Computed values

HISS gives Co3ScTi2 [P4/mmm, #123] a density of states within about 0.4 eV of the Fermi energy of 0.207 states/eV per atom.
vdW-DF2 predicts that Mo8NbTaW2 [P-1, #2] has a density of states within about 0.4 eV of the Fermi energy of 0.569 states/eV per atom and an excess enthalpy over a mechanical mixture of C2/m NbWMo4 and C2/m TaWMo4 of 0.028 meV atom⁻¹.
hybrid DFT (HSE06) predicts that Au9LiNi2 [P-3m1, #164] (remark: doubtful: the average over energy may be far from the value at the Fermi level itself, and can even change the other way) has a density of states within about 0.4 eV of the Fermi energy of 0.332 states/eV per atom.
rev-vdW-DF2 gives BaBiPZn2 [F222, #22] a density of states within about 0.4 eV of the Fermi energy of 0.280 states/eV per atom.
hybrid DFT (HSE06) predicts that O2SZr3 [P6_3/mmc, #194] has a density of states within about 0.4 eV of the Fermi energy of 0.407 states/eV per atom.
LAK gives AlCu2Mg8Zn [P422, #89] a density of states within about 0.4 eV of the Fermi energy of 0.335 states/eV per atom.
r2SCAN+rVV10 predicts that Ag3Cu3La4Pt2 [Fmm2, #42] has a density of states within about 0.4 eV of the Fermi energy of 0.618 states/eV per atom.
DFT (r2SCAN) predicts that CrTa2Ti2 [P-1, #2] has a density of states within about 0.4 eV of the Fermi energy of 1.199 states/eV per atom and a highest zone-center phonon frequency of the computed cell of 268.8 cm^-1.
optPBE-vdW predicts that BaSr3Ni4Si4 [I4mm] (+1.5% biaxial strain in the (100) plane) has a density of states within about 0.4 eV of the Fermi energy of 0.713 states/eV per atom, a strain energy Es of 1.952 meV atom⁻¹ and an average in-plane stress (tensile positive) of 0.852 GPa.
HISS+SOC gives LaC2 [Fmmm] a density of states within about 0.4 eV of the Fermi energy of 0.271 states/eV per atom.
DFT (r2SCAN) gives BaLaTe2 [C2/m, #12] a density of states within about 0.4 eV of the Fermi energy of 0.545 states/eV per atom.
DFT (r2SCAN) gives BiS3Sb2Sc6 [C2/m, #12] a density of states within about 0.4 eV of the Fermi energy of 0.461 states/eV per atom, a highest zone-center phonon frequency of the computed cell of 297.8 cm^-1 and an excess enthalpy over a mechanical mixture of R-3m Sc2BiS and R-3m Sc2SbS of 1.302 meV atom⁻¹.
BLYP gives GeHfMo [Pnma, #62] (+1% (010) biaxial strain) a density of states within about 0.4 eV of the Fermi energy of 0.509 states/eV per atom, a strain energy Es of 2.676 meV atom⁻¹ and an average in-plane stress (tensile positive) of 2.182 GPa.
DFT-PBEsol gives CNbTi [I4_1md, #109] (lattice parameters set to TiVC values) a density of states within about 0.4 eV of the Fermi energy of 0.546 states/eV per atom.
DFT-PBEsol gives CuMg3Zn2 [Amm2] a density of states within about 0.4 eV of the Fermi energy of 0.326 states/eV per atom and a highest zone-center phonon frequency of the computed cell of 309.5 cm^-1.
r2SCAN+D3(BJ)-ATM gives AuCaSb [F-43m, #216] a density of states within about 0.4 eV of the Fermi energy of 0.071 states/eV per atom.
HSE12 predicts that V5FeRu2 [Cmmm] has a density of states within about 0.4 eV of the Fermi energy of 0.453 states/eV per atom.
rSCAN predicts that MnP-type PdGe [Pnma] has a density of states within about 0.4 eV of the Fermi energy of 0.261 states/eV per atom.
rVV10 predicts that SrZn2Si2N [Fmmm] has a density of states within about 0.4 eV of the Fermi energy of 0.208 states/eV per atom.
DFT (r2SCAN) gives Mo3S6Te2Ti [P3m1, #156] (-1.5% (0001) biaxial strain) a density of states within about 0.4 eV of the Fermi energy of 0.156 states/eV per atom.
LDA (VWN) predicts that ordered Ta0.5Nb0.5N [P31m, #157] (remark: doubtful) has a density of states within about 0.4 eV of the Fermi energy of 0.126 states/eV per atom.
optB88-vdW gives ordered ZrSe0.5S0.5 [Imma, #74] a density of states within about 0.4 eV of the Fermi energy of 0.639 states/eV per atom.
r2SCAN+D3(BJ) predicts that HfTaPt10 [C2/m] (-1% biaxial strain in the (001) plane) has a density of states within about 0.4 eV of the Fermi energy of 0.700 states/eV per atom.
hybrid DFT (HSE06) gives BaCa3Ag2 [P4mm] a density of states within about 0.4 eV of the Fermi energy of 0.743 states/eV per atom.